First-principles data

| Formula | Symmetry | Case | Method | Static permittivity, as AMSET was given it | Polar phonon's effective energy [meV] |
|---|---|---|---|---|---|
| rubidium telluride Rb2Te3 | Pnma, No. 62 | temperature: 600, bands: hse06, carriers: electrons, doping: 19 | phonons at Γ and the response to a field (r2SCAN) | 11.1 | 11 |
| LiGaTeS | I2_12_12_1, No. 24 | - | phonons at Γ and the response to a field (r2SCAN) | 8.8 | 38 |
| rock-salt ScN | - | - | phonons at Γ and the response to a field (r2SCAN) | 50.0 | 81 |
| Ba3(BO3)As | P63/mmc | - | phonons at Γ and the response to a field (r2SCAN+rVV10) | 13.5 | 31 |
| Mg2ZnO3 | P-3m1 | temperature: 300, bands: hse06, carriers: electrons, doping: 19 | phonons at Γ and the response to a field (r2SCAN) | 13.5 | 72 |
| hexagonal YGaO3 | P6_3cm, No. 185 | - | phonons at Γ and the response to a field (r2SCAN) | 12.4 | 73 |
| chalcopyrite CuGaTe2 | - | - | phonons at Γ and the response to a field (r2SCAN) | 13.5 | 25 |
| CuAlTe2 | I-42d | - | phonons at Γ and the response to a field (r2SCAN+rVV10) | 10.1 | 36 |
| LiZnPS4 | I-4, No. 82 | - | phonons at Γ and the response to a field (r2SCAN+rVV10) | 7.2 | 34 |
| CeOBr2 | P6_3/mmc, No. 194 | - | phonons at Γ and the response to a field (r2SCAN+rVV10) | 23.0 | 35 |
| SbPO4 | P2_1/m, No. 11 | - | phonons at Γ and the response to a field (r2SCAN+rVV10) | 16.3 | 58 |
| Ag2BeGeSe4 | I-4, No. 82 | - | phonons at Γ and the response to a field (r2SCAN) | 10.7 | 22 |
| CuAlTeS | Cc, No. 9 | - | phonons at Γ and the response to a field (r2SCAN+rVV10) | 9.5 | 43 |
| Al2SnTe | I-42d | - | phonons at Γ and the response to a field (r2SCAN) | 13.5 | 30 |
| 1T-HfS2 | - | - | phonons at Γ and the response to a field (r2SCAN+rVV10) | 25.3 | 39 |
| barium magnesium oxide BaMgO2 | P3_121, No. 152 | - | phonons at Γ and the response to a field (r2SCAN) | 12.2 | 49 |
| barium zirconium oxide Ba4ZrO6 | R-3c, No. 167 | - | phonons at Γ and the response to a field (r2SCAN) | 26.0 | 54 |
| potassium lutetium zinc telluride KLuZnTe3 | Cmcm, No. 63 | - | phonons at Γ and the response to a field (r2SCAN+rVV10) | 12.1 | 18 |
| Be2GeSiAs4 | I-4, No. 82 | - | phonons at Γ and the response to a field (r2SCAN) | 11.4 | 41 |
| magnesium tin phosphide MgSnP2 | I-42d, No. 122 | - | phonons at Γ and the response to a field (r2SCAN+rVV10) | 10.6 | 44 |
| kesterite Cu2ZnSiTe4 | - | temperature: 600, bands: hse06, carriers: electrons, doping: 19 | phonons at Γ and the response to a field (r2SCAN) | 12.5 | 25 |
| Tl2GeS3 | P-1 | temperature: 600, carriers: holes, doping: 19 | phonons at Γ and the response to a field (r2SCAN+rVV10) | 20.2 | 17 |
| orthorhombic GeS | Pnma, No. 62 | - | phonons at Γ and the response to a field (r2SCAN+D4) | 17.2 | 36 |
| ilmenite-type CuVO3 | R-3 | - | phonons at Γ and the response to a field (r2SCAN+U) | 30.0 | 50 |